AlH(CH$_{3}$)F(a) → AlH(CH$_{3}$)(a) + F(a) on RuAl(110)-Al/Ru was studied in harmonic transition-state theory on rev-vdW-DF2 (remark: this method missed its lab check on barriers), where its 200 °C forward rate constant, log10(k/s⁻¹) equals 8.5, its 300 °C forward rate constant, log10(k/s⁻¹) equals 9.5, its 400 °C forward rate constant, log10(k/s⁻¹) equals 10.1, its common logarithm of the rate constant of the back reaction in s⁻¹ per site, at 300 °C and unit coverages equals 13.1 and its log10 of the fraction of gas-phase collisions with the surface that lead to reaction at 300 °C equals 0.0.

Ir(CH$_{3}$C(O)CHC(CH$_{2}$)O)(acac)2(ads) → Ir(acac)2(ads) + CH$_{3}$C(O)CHC(CH$_{2}$)O(ads) on Ir(100) (acac: acetylacetonate) was studied in harmonic transition-state theory on rev-vdW-DF2 (remark: this method missed its lab check on barriers; the barrier may be too low, as DFT didn't follow the whole path), where its 200 °C forward rate constant, log10(k/s⁻¹) equals 8.0, its 300 °C forward rate constant, log10(k/s⁻¹) equals 9.2, its 400 °C forward rate constant, log10(k/s⁻¹) equals 10.1 and its common logarithm of the rate constant of the back reaction in s⁻¹ per site, at 300 °C and unit coverages equals -2.4.

Within harmonic transition-state theory on RPBE//rev-vdW-DF2, the reaction Rh(cod)(Cp)* → Rh(Cp)* + cod* on Rh(211) precovered with 7.3 CO per nm² (1.78 nm² cell, cod: 1,5-cyclooctadiene) (remark: an adsorbate's ring lies on the surface, and has nearly left its metal; the barrier may be far too high, as the path may not begin at the reactant's lowest pose; DFT didn't follow the whole path; may be too fast, as any rise to the separated fragments isn't counted; the reactant is unbound in this method, so this means little) is found to have a 200 °C forward rate constant, log10(k/s⁻¹) of -3.7, a 300 °C forward rate constant, log10(k/s⁻¹) of -0.8 and a 400 °C forward rate constant, log10(k/s⁻¹) of 1.3.

Within harmonic transition-state theory on RPBE//rev-vdW-DF2, the surface reaction Si$_{2}$Cl$_{6}$* → SiCl$_{2}$SiCl$_{3}$* + Cl* on the silicon-terminated (111) face of C54-phase TiSi$_{2}$ at an initial CH$_{3}$ coverage of 8.8 per nm² (1.36 nm² surface supercell) (remark: the surface itself rearranges; may include a further rebuilding of the surface; the barrier may be too low, as DFT didn't follow the whole path; may be too fast, as any rise to the separated fragments isn't counted; the reactant is unbound in this method, so this means little) is found to have a 200 °C forward rate constant, log10(k/s⁻¹) of -13.8, a 300 °C forward rate constant, log10(k/s⁻¹) of -9.2 and a 400 °C forward rate constant, log10(k/s⁻¹) of -5.9.

Within harmonic transition-state theory on optB88-vdW//rev-vdW-DF2, SiH$_{2}$I$_{2}$* → SiHI$_{2}$* + H* on Si-terminated NiSi$_{2}$(111) with 15.6 Si/nm² preadsorbed (1.15 nm² surface supercell) (remark: the same calculation in rev-vdW-DF2 missed its lab check on clean surfaces' barriers; a lower path, on which other bonds change too, may exist; only an estimate, as no saddle converged) is found to have a 200 °C forward rate constant, log10(k/s⁻¹) of 6.5, a 300 °C forward rate constant, log10(k/s⁻¹) of 7.4, a 400 °C forward rate constant, log10(k/s⁻¹) of 8.1 and a log10 of the fraction of gas-phase collisions with the surface that lead to reaction at 300 °C of -4.5.

the reaction Mo(CH2CHCHCH2)3* + O* → Mo(CH2CHCHCH2)2(CH2CHCCH2)* + OH* on Mo(110) was studied in harmonic transition-state theory on RPBE//rev-vdW-DF2 (remark: the barrier may be far too high, as the path may not begin at the reactant's lowest pose), where its log10(k$_{f}$/s⁻¹) at 200 °C, per site at unit coverages equals -12.9, its log10(k$_{f}$/s⁻¹) at 300 °C, per site at unit coverages equals -8.4, its log10(k$_{f}$/s⁻¹) at 400 °C, per site at unit coverages equals -5.2 and its common logarithm of the rate constant of the back reaction in s⁻¹ per site, at 300 °C and unit coverages equals -0.1.

Within harmonic transition-state theory on rev-vdW-DF2, the reaction Si$_{3}$H$_{8}$* + F* -> SiH$_{3}$SiH$_{2}$SiH$_{2}$* + HF* on silicon-terminated Mo$_{3}$Si(110) precovered with 14.8 F/nm² (1.35 nm² surface supercell) (remark: this method missed its lab check on clean surfaces' barriers; the surface itself rearranges; the layer rearranges into a lower form than its reference; it may split as it lands; the layer has a lower arrangement that the search missed; the barrier may be too high, as the path starts above the reactants' lowest state; the layer rearranges into a higher form than its reference, and a lower one may exist; may include a further rebuilding of the surface) is found to have a log10(k$_{f}$/s⁻¹) at 200 °C, per site at unit coverages of -15.0, a log10(k$_{f}$/s⁻¹) at 300 °C, per site at unit coverages of -10.6 and a log10(k$_{f}$/s⁻¹) at 400 °C, per site at unit coverages of -7.5.

the step SiH$_{4}$* + F* -> SiH$_{3}$* + HF* on Si-terminated tetragonal MoSi$_{2}$(112) at 16.9 F per nm² precoverage (1.24 nm² surface supercell) was studied in harmonic transition-state theory on RPBE//rev-vdW-DF2 (remark: the surface itself rearranges; the layer has a lower arrangement that the search missed; the layer rearranges into a lower form than its reference; may include a further rebuilding of the surface; the barrier may be too low, as DFT didn't follow the whole path), where its log10(k$_{f}$/s⁻¹) at 200 °C, per site at unit coverages equals -14.4, its log10(k$_{f}$/s⁻¹) at 300 °C, per site at unit coverages equals -9.6 and its log10(k$_{f}$/s⁻¹) at 400 °C, per site at unit coverages equals -6.3.

Within harmonic transition-state theory on rev-vdW-DF2, the reaction Al(Me-amd)Cl* → Al(Me-amd)* + Cl* on Al-terminated NiAl(100) (Me-amd: N,N'-dimethylacetamidinate) (remark: this method missed its lab check on barriers) is found to have a 200 °C forward rate constant, log10(k/s⁻¹) of 4.4, a 300 °C forward rate constant, log10(k/s⁻¹) of 5.8, a 400 °C forward rate constant, log10(k/s⁻¹) of 6.8 and a common logarithm of the rate constant of the back reaction in s⁻¹ per site, at 300 °C and unit coverages of 5.9.

Within harmonic transition-state theory on r2SCAN+rVV10//rev-vdW-DF2, Al(CH$_{3}$)$_{2}$ClF* → Al(CH$_{3}$)$_{2}$Cl* + F* on the Al-terminated D0₂₃ ZrAl$_{3}$(110) surface (remark: the same calculation in rev-vdW-DF2 missed its lab check on barriers) is found to have a 200 °C forward rate constant, log10(k/s⁻¹) of 2.0, a 300 °C forward rate constant, log10(k/s⁻¹) of 3.9, a 400 °C forward rate constant, log10(k/s⁻¹) of 5.3 and a common logarithm of the rate constant of the back reaction in s⁻¹ per site, at 300 °C and unit coverages of 5.0.

Within harmonic transition-state theory on optB88-vdW//rev-vdW-DF2, the dissociation of adsorbed HCOOH into adsorbed COOH and H on O-precovered Ru(0001) (5.9 O atoms per nm²) (1.02 nm² surface supercell) (remark: the same calculation in rev-vdW-DF2 missed its lab check on clean surfaces' barriers; the barrier may be too high, as the path starts above the reactants' lowest state) is found to have a 200 °C forward rate constant, log10(k/s⁻¹) of 3.1, a 300 °C forward rate constant, log10(k/s⁻¹) of 4.7, a 400 °C forward rate constant, log10(k/s⁻¹) of 5.9 and a common logarithm of the rate constant of the back reaction in s⁻¹ per site, at 300 °C and unit coverages of 5.1.

the reaction Ti(N(CH3)2)2(HCl)N* → Ti(N(CH3)2)2N* + HCl* on N/Ti-terminated TiN(100) was studied in harmonic transition-state theory on rev-vdW-DF2 (remark: this method missed its lab check on barriers; only an estimate, as no saddle converged; a reactant or product has no intact minimum), where its 200 °C forward rate constant, log10(k/s⁻¹) equals 5.7, its 300 °C forward rate constant, log10(k/s⁻¹) equals 6.7 and its 400 °C forward rate constant, log10(k/s⁻¹) equals 7.4.

Within harmonic transition-state theory on optB88-vdW//rev-vdW-DF2, the reaction HCO* → CO* + H* on Si-terminated HfSi(210) (axes b < c < a) (remark: the same calculation in rev-vdW-DF2 missed its lab check on barriers) is found to have a 200 °C forward rate constant, log10(k/s⁻¹) of 7.4, a 300 °C forward rate constant, log10(k/s⁻¹) of 8.5, a 400 °C forward rate constant, log10(k/s⁻¹) of 9.3 and a common logarithm of the rate constant of the back reaction in s⁻¹ per site, at 300 °C and unit coverages of 9.3.

Within harmonic transition-state theory on RPBE//rev-vdW-DF2, CHC(ads) → C2(ads) + H(ads) on Al/Cu-terminated θ-CuAl$_{2}$(101) (remark: the surface itself rearranges) is found to have a 200 °C forward rate constant, log10(k/s⁻¹) of -1.8, a 300 °C forward rate constant, log10(k/s⁻¹) of 0.9, a 400 °C forward rate constant, log10(k/s⁻¹) of 2.7 and a common logarithm of the rate constant of the back reaction in s⁻¹ per site, at 300 °C and unit coverages of 4.9.

Within harmonic transition-state theory on RPBE//rev-vdW-DF2, the reaction Ni(CH2CHCH2)2* → Ni(CH2CHCH2)* + CH2CHCH2* on Ni-terminated δ-Ni2Si(100) (axes b < a < c) precovered with 2.9 N(CH3)2 per nm² (1.05 nm² cell) (remark: the layer rearranges into a higher form than its reference, and a lower one may exist; an adsorbed state may be short-lived; DFT didn't follow the whole path; may be too fast, as any rise to the separated fragments isn't counted; the reactant is unbound in this method, so this means little) is found to have a 200 °C forward rate constant, log10(k/s⁻¹) of 10.9, a 300 °C forward rate constant, log10(k/s⁻¹) of 11.3 and a 400 °C forward rate constant, log10(k/s⁻¹) of 11.5.

the reaction Si2H6* + Cl* → SiH3SiH2* + HCl* on Si-terminated PtSi(011) (axes b < a < c) precovered with 6.3 Cl per nm² (1.58 nm² surface supercell) was studied in harmonic transition-state theory on rev-vdW-DF2 (remark: this method missed its lab check on clean surfaces' barriers; the layer rearranges into a higher form than its reference, and a lower one may exist; the barrier may be too high, as the path starts above the reactants' lowest state; the surface itself rearranges), where its log10(k$_{f}$/s⁻¹) at 200 °C, per site at unit coverages equals -4.2, its log10(k$_{f}$/s⁻¹) at 300 °C, per site at unit coverages equals -1.4 and its log10(k$_{f}$/s⁻¹) at 400 °C, per site at unit coverages equals 0.5.

the reaction Al(dmap)Cl2* → Al(dmap)Cl* + Cl* on Al-terminated Ni2Al3(10-11) (dmap: 1-dimethylamino-2-propoxide) was studied in harmonic transition-state theory on r2SCAN+rVV10//rev-vdW-DF2 (remark: the same calculation in rev-vdW-DF2 missed its lab check on barriers), where its 200 °C forward rate constant, log10(k/s⁻¹) equals 11.8, its 300 °C forward rate constant, log10(k/s⁻¹) equals 12.0, its 400 °C forward rate constant, log10(k/s⁻¹) equals 12.1, its common logarithm of the rate constant of the back reaction in s⁻¹ per site, at 300 °C and unit coverages equals 8.6 and its log10 of the fraction of gas-phase collisions with the surface that lead to reaction at 300 °C equals 0.0.

Hf(HI)NI₃* formation from Hf(NH)I₄* on Hf/N-terminated HfN(100) was studied in harmonic transition-state theory on RPBE//rev-vdW-DF2 (remark: the path's real top is probably higher; only an estimate, as no saddle converged), where its 200 °C forward rate constant, log10(k/s⁻¹) equals -7.1, its 300 °C forward rate constant, log10(k/s⁻¹) equals -3.5, its 400 °C forward rate constant, log10(k/s⁻¹) equals -0.9 and its log10 k$_{b}$(300 °C) in s⁻¹, backward reaction equals 12.6.

PtI* → Pt* + I* on Pt(111) was studied in harmonic transition-state theory on optB88-vdW//rev-vdW-DF2 (remark: the same calculation in rev-vdW-DF2 missed its lab check on barriers), where its 200 °C forward rate constant, log10(k/s⁻¹) equals 7.9, its 300 °C forward rate constant, log10(k/s⁻¹) equals 8.7, its 400 °C forward rate constant, log10(k/s⁻¹) equals 9.2 and its common logarithm of the rate constant of the back reaction in s⁻¹ per site, at 300 °C and unit coverages equals 10.3.